r²SCAN predicts that cubic Fe2GaRu in F-43m has an unscreened free-carrier plasma energy ħω_p of 4.65 eV, a lowest bulk plasmon energy of 9.38 eV, a solar absorptance of an opaque sample of 43 %, a daylight transmittance of a 10 nm film of 16 % and a mean interband ε″ (800–2500 nm) of 23.
r²SCAN gives orthorhombic NiS4Sc6 in Cmcm an unscreened free-carrier plasma energy ħω_p of 2.33 eV, a minimum unscreened ħω_p over polarizations of 2.05 eV, a lowest bulk plasmon energy of 12.34 eV, a localized surface plasmon resonance quality factor −ε1/ε2 at 633 nm of 0.37, a solar absorptance of an opaque sample of 46 % and a daylight transmittance of a 10 nm film of 46 %.
r²SCAN predicts that PtAgAu2 in Cm has an unscreened free-carrier plasma energy ħω_p of 6.62 eV, a minimum unscreened ħω_p over polarizations of 6.23 eV, a lowest bulk plasmon energy of 22.22 eV, a localized surface plasmon resonance quality factor −ε1/ε2 at 633 nm of 0.53, a solar absorptance of an opaque sample of 33 % and a daylight transmittance of a 10 nm film of 31 %.
r²SCAN predicts that LaCu2SnN in Cmcm has an unscreened free-carrier plasma energy ħω_p of 4.29 eV, a minimum unscreened ħω_p over polarizations of 2.43 eV, a lowest bulk plasmon energy of 13.42 eV, a solar absorptance of an opaque sample of 48 %, a daylight transmittance of a 10 nm film of 31 % and a spectral width of the hyperbolic regime of 0.22 eV.
r²SCAN gives tetragonal LaPt2SiSn in P4/nmm an unscreened free-carrier plasma energy ħω_p of 4.76 eV, a minimum unscreened ħω_p over polarizations of 3.58 eV, a lowest bulk plasmon energy of 14.46 eV, a localized surface plasmon resonance quality factor −ε1/ε2 at 633 nm of 0.10, a solar absorptance of an opaque sample of 44 % and a daylight transmittance of a 10 nm film of 31 %.
r²SCAN predicts that orthorhombic Ca3Ni2Sn7 in Cmmm has an unscreened free-carrier plasma energy ħω_p of 4.42 eV, a minimum unscreened ħω_p over polarizations of 2.86 eV, a lowest bulk plasmon energy of 13.33 eV, a localized surface plasmon resonance quality factor −ε1/ε2 at 633 nm of 0.20, a solar absorptance of an opaque sample of 38 % and a daylight transmittance of a 10 nm film of 26 %.
r2SCAN+rVV10 predicts that orthorhombic Bi2GaIn6 in Amm2 has an unscreened free-carrier plasma energy ħω_p of 5.43 eV, a minimum unscreened ħω_p over polarizations of 5.24 eV, a lowest bulk plasmon energy of 11.61 eV, a localized surface plasmon resonance quality factor −ε1/ε2 at 633 nm of 0.84, a solar absorptance of an opaque sample of 21 % and a daylight transmittance of a 10 nm film of 12 %.
r²SCAN gives monoclinic AlNb4Ta in C2/m an unscreened free-carrier plasma energy ħω_p of 4.29 eV, a minimum unscreened ħω_p over polarizations of 3.31 eV, a lowest bulk plasmon energy of 19.95 eV, a localized surface plasmon resonance quality factor −ε1/ε2 at 633 nm of 0.27, a solar absorptance of an opaque sample of 35 % and a daylight transmittance of a 10 nm film of 19 %.